First-principles data

At the DFT (r2SCAN) level, CdZnSeS (R3m, rhombohedral) shows a λ (r2SCAN, 0.1 holes/atom) of 0.23, a r2SCAN logarithmically averaged phonon energy ħω_log at a doping of 0.1 holes per atom of 7.4 meV, a r2SCAN superconducting transition temperature from anisotropic theory with 0.1 holes per atom of 0.0 K and a r2SCAN superconducting transition temperature at a doping of 0.1 holes per atom of 0.0 K.

At the DFT (r2SCAN) level, Sb$_2$Se$_3$ (Pnma, orthorhombic) (remark: the doped crystal may be unstable) shows a λ (r2SCAN, 0.1 holes/atom) of 1.02, a r2SCAN logarithmically averaged phonon energy ħω_log at a doping of 0.1 holes per atom of 6.7 meV, a r2SCAN superconducting transition temperature from anisotropic theory with 0.1 holes per atom of 6.3 K and a r2SCAN superconducting transition temperature at a doping of 0.1 holes per atom of 5.8 K.

According to DFT (r2SCAN), BeAsP (Pna2$_1$, orthorhombic) has a λ (r2SCAN, 0.1 holes/atom) of 0.92, a r2SCAN logarithmically averaged phonon energy ħω_log at a doping of 0.1 holes per atom of 20.0 meV, a r2SCAN superconducting transition temperature from anisotropic theory with 0.1 holes per atom of 14.7 K and a r2SCAN superconducting transition temperature at a doping of 0.1 holes per atom of 13.6 K.

According to DFT (r2SCAN), ZnSnSbP (Cc, monoclinic) has a λ (r2SCAN, 0.1 holes/atom) of 0.40, a r2SCAN logarithmically averaged phonon energy ħω_log at a doping of 0.1 holes per atom of 11.8 meV, a r2SCAN superconducting transition temperature from anisotropic theory with 0.1 holes per atom of 0.5 K and a r2SCAN superconducting transition temperature at a doping of 0.1 holes per atom of 0.5 K.

According to DFT (r2SCAN), Ag2HgSnTe2Se2 (C2) has a λ (r2SCAN, 0.1 holes/atom) of 0.40, a r2SCAN logarithmically averaged phonon energy ħω_log at a doping of 0.1 holes per atom of 5.1 meV, a r2SCAN superconducting transition temperature from anisotropic theory with 0.1 holes per atom of 0.2 K and a r2SCAN superconducting transition temperature at a doping of 0.1 holes per atom of 0.2 K.

According to DFT (r2SCAN), half-Heusler LiCdAs (F$\bar{4}$3m, cubic) has a λ (r2SCAN, 0.1 holes/atom) of 0.22, a r2SCAN logarithmically averaged phonon energy ħω_log at a doping of 0.1 holes per atom of 16.4 meV, a r2SCAN superconducting transition temperature from anisotropic theory with 0.1 holes per atom of 0.0 K and a r2SCAN superconducting transition temperature at a doping of 0.1 holes per atom of 0.0 K.

At the DFT (r2SCAN) level, Cd2SnSiAs4 (I-4) shows a λ (r2SCAN, 0.1 holes/atom) of 0.56, a r2SCAN logarithmically averaged phonon energy ħω_log at a doping of 0.1 holes per atom of 11.2 meV, a r2SCAN superconducting transition temperature from anisotropic theory with 0.1 holes per atom of 2.3 K and a r2SCAN superconducting transition temperature at a doping of 0.1 holes per atom of 2.0 K.

According to DFT (r2SCAN), CdSnGeAsP (P1, triclinic) has a λ (r2SCAN, 0.1 holes/atom) of 0.31, a r2SCAN logarithmically averaged phonon energy ħω_log at a doping of 0.1 holes per atom of 11.2 meV, a r2SCAN superconducting transition temperature from anisotropic theory with 0.1 holes per atom of 0.0 K and a r2SCAN superconducting transition temperature at a doping of 0.1 holes per atom of 0.0 K.

At the DFT (r2SCAN) level, stannite Cu$_2$ZnSnSe$_4$ shows a λ (r2SCAN, 0.1 holes/atom) of 0.17, a r2SCAN logarithmically averaged phonon energy ħω_log at a doping of 0.1 holes per atom of 10.7 meV, a r2SCAN superconducting transition temperature from anisotropic theory with 0.1 holes per atom of 0.0 K and a r2SCAN superconducting transition temperature at a doping of 0.1 holes per atom of 0.0 K.